Simulation summary

Formula & Space group & Case & Theory & Remark & Result \\
\hline
monoclinic ZrO$_{2}$ & P2$_{1}$/c & W in an interstitial position (W$_\text{i}$), lowest-energy structure on the migration pathway & r2SCAN meta-GGA & a rival form or path lies close; not checked against measurements & lowest principal value of the elastic dipole (positive if it expands the crystal) (charge +2, Fermi level at the valence band top) 8.6 eV; middle principal value of the elastic dipole (positive if it expands the crystal) (charge +2, Fermi level at the valence band top) 20.3 eV; highest principal value of the elastic dipole (positive if it expands the crystal) (charge +2, Fermi level at the valence band top) 21.9 eV \\
Ir(111) with one fcc-bound O atom per four top-layer Ir atoms (2×2 periodicity) & - & C atom (bonded to H and 2 C, and to Ir of the surface; C-C 1.42 to 1.49 Å, C-surface Ir 2.23 Å) of intact adsorbed pyrrole, areal coverage of 0.98 per square nanometer & RPBE ΔSCF on r²SCAN+rVV10 geometries & its lab check passed, but had no case like this; a bond of the surface opens & core-level C 1s binding energy (from the Fermi level, calibrated to one measured line) 284.26 eV \\
Si & - & Pt-C pair (PtSi–CSi), charge -1, spin 1/2, about Cs symmetry, nucleus: Si with 4 Si at 2.35 to 2.37 Å, 3.8 Å from the atom with the most spin, mean of 2 alike & HSE06 hybrid DFT & the isotropic part lacks core polarization & isotropic ²⁹Si hyperfine coupling a -39.3 MHz; axial ²⁹Si hyperfine coupling b (A∥ = a + 2b) -3.74 MHz \\
NH adsorbed on Mo(111) & - & - & RPBE//rev-vdW-DF2 & the same calculation in rev-vdW-DF2 missed its lab check & formation energy (against NH3(g) and H2(g)) -0.33 eV \\
Ti-site-substituted SrTiO$_{3}$ in the perovskite structure (1 Zr per 4 f.u.) & - & film orientation: (111), biaxial strain: -2%, SG: P1, axes: pseudocubic, a ≤ b ≤ c & PBEsol on r²SCAN+rVV10 geometries & not checked against measurements; for one orientation of the dopants & mean Born effective charge of Ti along a 6.85 e; mean Born effective charge of Ti along b 6.90 e; mean Born effective charge of Ti along c 6.54 e; mean Born effective charge of O along a -3.08 e; mean Born effective charge of O along b -3.10 e; mean Born effective charge of O along c -3.05 e \\
Si$_{3}$N$_{4}$ & - & Si PKA, β-Si$_{3}$N$_{4}$ structure, PKA coordinated by 4 N, 182-atom supercell, 0 K, recoil direction [-0.11 -0.13 0.24 1], 23° from the direction to a bonded neighbor, impact parameter 0.7 Å with the N atom 1.6 Å ahead & r²SCAN molecular dynamics & - & farthest excursion of the struck atom (after a recoil of 11.9 eV) 1.04 Å; farthest excursion of the struck atom (after a recoil of 17.2 eV) 1.35 Å; farthest excursion of the struck atom (after a recoil of 20.6 eV) 1.51 Å; farthest excursion of the struck atom (after a recoil of 24.8 eV) 1.69 Å; farthest excursion of the struck atom (after a recoil of 29.7 eV) 1.88 Å; farthest excursion of the struck atom (after a recoil of 35.7 eV) 2.08 Å \\
the gas-phase dissociative ionization e⁻ + H2NCH2CH2NH2 → NH2CH2CH2NH⁺ (rearranged) + H + 2 e⁻ & - & parent molecule: ethylenediamine & r²SCAN-D4//ωB97X-D3(BJ) & - & thermochemical threshold energy at 0 K 9.15 eV \\
amorphous GaZnO_x (Ga/Zn = 5/1) & - & O atom (bonded to 3 Ga; 3.16 Å from the defect) (the higher in coupling of 2 such) at interstitial H (charge +1; as a hydroxyl; nearest metals Ga at 2.5 Å, Ga at 2.5 Å, Zn at 2.6 Å, Zn at 2.9 Å and Ga at 3.1 Å) & r2SCAN meta-GGA & such values missed their lab check; a learned potential made the glass & quadrupole coupling C_Q of ¹⁷O 4.43 MHz; field-gradient asymmetry η 0.28 \\